{"formula": "francium thallium iron oxide Fr2TlFeO4", "sg": "I-4, no. 82", "xc": "r2SCAN+U", "electron density-of-states effective mass [mₑ]": 0.54, "Nc at 300 K [cm^-3]": 1e+19, "energy of the next same-spin conduction band above the lowest conduction band [eV]": 0.84, "hole eff. mass [mₑ]": 9.7, "mh* (DOS) [mₑ]": 8.9, "effective valence band density of states (300 K) [cm^-3]": 6.7e+20}
{"formula": "half-Heusler TbNiSb", "xc": "r2SCAN shifted to the HSE06 gap", "remark": "4f levels left out", "refractive index in the long-wavelength limit": 4.00, "ε∞": 16.0, "n at 589 nm": 4.42, "photon energy at which the direct absorption coefficient reaches 1 μm⁻¹ [eV]": 1.54, "calculated optical absorption onset relative to Eg [eV]": 1.08, "photon energy at which the direct absorption coefficient reaches 10 μm⁻¹ [eV]": 1.58}
{"formula": "Li2HgGeO4", "sg": "I-42m, no. 121", "xc": "DFT (r2SCAN)", "VB1–VB2 splitting [eV]": 0.82}
{"formula": "KBrO4", "sg": "Pnma, no. 62", "xc": "DFT (r2SCAN)", "single-crystal elastic constant C11 [GPa]": 31.1, "single-crystal elastic constant C12 [GPa]": 19.5, "single-crystal elastic constant C13 [GPa]": 12.0, "single-crystal elastic constant C22 [GPa]": 30.0, "single-crystal elastic constant C23 [GPa]": 10.4, "single-crystal elastic constant C33 [GPa]": 38.4}
{"formula": "copper nickel oxide CuNi3O4", "sg": "Cmmm, no. 65", "xc": "r2SCAN+U", "rate of change of the band gap with pressure [meV/GPa]": -22.8, "calculated dE_g/d ln V [eV]": 4.31, "calculated aV (lowest direct gap) [eV]": 3.56, "d ln μ/d ln V of the magnetic moment μ": 0.16, "bulk modulus −V(∂P/∂V) [GPa]": 189}
{"formula": "PSeS3", "sg": "P21/c, no. 14", "xc": "r2SCAN+rVV10", "average QTAIM charge of P [e]": 1.30, "average QTAIM charge of Se [e]": 0.33, "average QTAIM charge of S [e]": -0.54}
{"formula": "rubidium beryllium oxide Rb2BeO2", "sg": "P21/c, no. 14", "xc": "DFT (r2SCAN)", "shortest Be–O bond length [Å]": 1.49, "shortest Rb–O bond length [Å]": 2.79}
{"formula": "Ag3ScSb3Se8", "sg": "R-3m", "xc": "DFT (r2SCAN)", "Se 4p electron count per atom (filled states)": 4.6, "EF-referenced center of mass of the occupied Se 4p partial DOS [eV]": -2.98}